Calculations on an orthorhombic FeAl<sub>3</sub>Si<sub>2</sub>(001)/tetragonal SnF<sub>4</sub>(001) Schottky contact with r2SCAN+rVV10 with HSE06 band edges (remark: this method failed a lab check: a barrier's change between two metals on one substrate) yield an electron barrier of 0.256 eV and a hole barrier of 5.29 eV.
Calculations on a cubic Laves phase ZrW<sub>2</sub>(100)/orthorhombic Rh<sub>2</sub>O<sub>3</sub>(100) Schottky contact with r2SCAN+rVV10 with HSE06 band edges (remark: this method failed a lab check: a barrier's change between two metals on one substrate) yield an electron barrier of 0.932 eV and a hole barrier of 1.63 eV.
With r2SCAN with HSE06 band edges, we obtain for the Ga<sub>2</sub>AsSb(001)–YSi interface (remark: this method failed a lab check: a barrier's change between two contacts on one III–V crystal; this method failed a lab check: a barrier's change between two nitrides or other such compounds on Si or Ge) an electron barrier of -0.0981 eV and a hole barrier of 0.510 eV.
With r2SCAN+rVV10 with HSE06 band edges, we obtain for a tetragonal ZrH<sub>2</sub>(112)/cubic SiGe(110) Schottky contact (remark: this method failed a lab check: a barrier's change between two metals on one substrate) an electron barrier of 1.02 eV and a hole barrier of -0.0160 eV.
Calculations on a fcc Pd(110)/trigonal SrMg<sub>2</sub>As<sub>2</sub>(0001) Schottky contact with r2SCAN+rVV10 with HSE06 band edges (remark: this method failed a lab check: a barrier's change between two metals on one substrate) yield an electron barrier of 1.13 eV and a hole barrier of 0.726 eV.
Calculations on Fm-3m Ni(111) on R-3m RbNdO2(0001) with r2SCAN+rVV10 with HSE06 band edges (remark: this method failed a lab check: a barrier's change between two metals on one substrate; 4f levels left out) yield an electron barrier of 4.07 eV and a hole barrier of 0.715 eV.
With r2SCAN+rVV10 with HSE06 band edges, we obtain for a face-centered cubic Ag(110)/orthorhombic BaMgF<sub>4</sub>(010) Schottky contact (remark: this method failed a lab check: a barrier's change between two metals on one substrate) an electron barrier of 2.75 eV and a hole barrier of 6.72 eV.
Calculations on La(111) on CaF2(111) (fluorite structure) with r2SCAN+rVV10 with HSE06 band edges yield an electron barrier of 2.01 eV.